Calculated properties

mBEEF predicts that trigonal titanium cobalt arsenide (TiCo2As2) in P-3m1, trigonal (+1.5% uniaxial strain along [1-100], other dimensions held) has a near-Fermi-level density of states (DOS, window half-width ≈ 0.2 eV) of 0.696 states/eV per atom.
TM gives hexagonal intermetallic HfPdNiAl in P-6m2, hexagonal a near-Fermi-level density of states (DOS, window half-width ≈ 0.2 eV) of 0.594 states/eV per atom.
HSE06+D3(BJ) predicts that TaO2 in Fmm2 has a near-Fermi-level density of states (DOS, window half-width ≈ 0.2 eV) of 0.364 states/eV per atom and a mean carrier speed at the Fermi energy of 3.327 10⁵ m/s.
v2-sregTM predicts that tetragonal rubidium silver fluoride (Rb2AgF5) in P4/mmm, tetragonal (-1% uniaxial strain along [100]) has a near-Fermi-level density of states (DOS, window half-width ≈ 0.2 eV) of 0.633 states/eV per atom.
DFT (LDA) predicts that cubic intermetallic CoIr3Ga4 in Im-3m, cubic has a near-Fermi-level density of states (DOS, window half-width ≈ 0.2 eV) of 0.526 states/eV per atom and a largest single-site spin moment (m_max) of 0.000 μ_B.
DFT (LDA) predicts that full-Heusler TiRu2Al has a near-Fermi-level density of states (DOS, window half-width ≈ 0.2 eV) of 0.920 states/eV per atom and a mean carrier speed at the Fermi energy of 3.375 10⁵ m/s.
OFR2 gives tetragonal intermetallic Cu7Al in I4/mmm, tetragonal a near-Fermi-level density of states (DOS, window half-width ≈ 0.2 eV) of 0.292 states/eV per atom.
PBEsol+SOC gives Co3N in P6322 (no spin) a near-Fermi-level density of states (DOS, window half-width ≈ 0.2 eV) of 1.716 states/eV per atom.